Computed values

Ag₂CdSiSe₃S (Pc, No. 7)
functional: r²SCAN+rVV10
net magnetic moment: 0.00 μB/atom

Ba₂Sb₂O₅ (P2₁/m, No. 11)
functional: HSE06
theoretical band gap: 3.40 eV

(100) intermetallic MnCo₅Al₆ surface (Cmmm, No. 65)
functional: r2SCAN
work function: 4.80 eV

strontium gallium oxide Sr₃Ga₂O₆ (P2₁, No. 4)
functional: r2SCAN
hole self-trapping energy: 0.923 eV
depth of the self-trapped hole's level: 2.06 eV

Gadox (Gd₂O₂S)
functional: r2SCAN
shear modulus: 66 GPa
Young's modulus: 167 GPa

Zn₂TeSe (P3m1, No. 156)
functional: r²SCAN+rVV10
shear modulus: 26 GPa
Young's modulus: 69 GPa

HfGeO4 (I41/a), Mn on Ge's site
functional: the study of a defect (r²SCAN, along one configuration coordinate)
width of the defect's emission band at half its height, at 300 K: 0.76 eV
defect's Huang-Rhys factor: 17.3

scandium selenide Sc₃Se (Pnma, No. 62), (230) surface
functional: r2SCAN
work function: 3.15 eV